- Ta3Nb13 (space group Amm2): PBEsol DOS within ~0.4 eV of EF 1.399 states/eV per atom
- rhombohedral In4AlAs3Sb2 (space group R3m), Se dopant on a Sb site (next to 4 In), 1 in 8: r2SCAN length of lattice vector a 4.383 Å, c 53.91 Å, avg. dopant–NN distance (4 neighbors) 2.767 Å, relative change in mean atomic volume -0.145 %
- Ca3Ag2Ga (space group P4/mmm): r2SCAN DOS within ~0.4 eV of EF 0.553 states/eV per atom
- monoclinic CaLaCuTe3 (space group P2_1/m), (010) face, 8.6 Å film: HSEsol theoretical smallest direct gap 2.034 eV
- orthorhombic ScGa2N3 (space group Cmc2_1): N12 theoretical smallest direct gap 2.687 eV
- tetragonal In5Ga3Te8 (space group I4/mmm), neutral vacancy on the Te sublattice (next to 1 Ga and 5 In), 32-atom cell: PBEsol DOS within ~0.4 eV of EF 0.407 states/eV per atom
- monoclinic LiYI4 (space group P2/m): rev-vdW-DF2 cell volume per atom 37.0 Å³/atom
- AgCu4 (space group C2/m): r2SCAN closest atom–atom distance 2.518 Å
- orthorhombic CdHg3STe3 (space group Amm2): HSE06 formation energy from the elements -0.34 eV/atom
- tetragonal NiAuSn4 (space group P4/mmm): PBEsol lowest zone-centre optic mode frequency (negative when imaginary) 59.02 cm-1
- cubic YScPt2 (space group Fm-3m): HSE06 DOS within ~0.4 eV of EF 0.456 states/eV per atom
- tetragonal La2Au4Ga3Sb (space group P-4m2), neutral Ga-on-La antisite defect, 30-atom cell, from the pure elements: r2SCAN E_form 3.94 eV
- AlNbO4 (space group F-43m), neutral Nb vacancy, 24-atom cell, from the pure elements: PBEsol E_form 19.54 eV
- monoclinic CaTa2O6 (space group C2/m), (010) face, 5.7 Å film: r2SCAN+D3(BJ)-ATM ionisation energy 6.63 eV
- Sc2Co3Pt (space group R-3m): PBEsol+DMFT largest persistent d-electron local moment in the paramagnet 0.355 μ_B, maximum instantaneous local moment of a d shell 1.483 μ_B
- orthorhombic NbNiGe (space group Pnma): HSE03 theoretical bandgap energy 0.00 eV